Computed values

r2SCAN+rVV10 predicts that α-quartz-type GaAsO4 (P3121) has a cohesive energy of 4.60 eV/atom.

DFT (r2SCAN) gives CoSb3 skutterudite a cohesive energy of 3.23 eV/atom.

DFT (r2SCAN) predicts that cubic BaF2 (Fm-3m, no. 225) has a cohesive energy of 5.45 eV/atom. When it is measured, the cohesive energy is 367.4 kcal/mol.

DFT (r2SCAN) gives B2 PdAl (Pm-3m, no. 221) a cohesive energy of 4.74 eV/atom.

r2SCAN+rVV10 predicts that Tl2S (R3) has a cohesive energy of 3.01 eV/atom. Experiment gives Tl2S (R-3) a cohesive energy of 2.52 eV per atom (heats of formation).

DFT (r2SCAN) predicts that Ag2WO4 (Pnn2, no. 34) has a cohesive energy of 4.99 eV/atom.

r2SCAN+rVV10 predicts that skutterudite CoP3 has a cohesive energy of 4.43 eV/atom.

DFT (r2SCAN) predicts that B3 BeS has a cohesive energy of 4.60 eV/atom. Experiment gives it a cohesive energy of 4.354 eV per atom (zincblende).

r2SCAN+rVV10 predicts that BiMg2VO6 (Pnma, no. 62) has a cohesive energy of 5.34 eV/atom.

DFT (r2SCAN) predicts that Heusler Ru2MnGa (Fm-3m) has a cohesive energy of 4.99 eV/atom.

r2SCAN+rVV10 predicts that rhombohedral Sb2Te3 (R-3m, no. 166) has a cohesive energy of 2.75 eV/atom. When Sb2Te3 (R-3m) is measured, the cohesive energy is 2.53 eV per atom (heats of formation).

diffusion Monte Carlo gives paraguanajuatite (Bi2Se3) (geometry optimized at the r²SCAN+rVV10 level) a cohesive energy of 2.88 eV/atom. Measurements on Bi2Se3 (R-3m) find a cohesive energy of 2.62 eV per atom (heats of formation).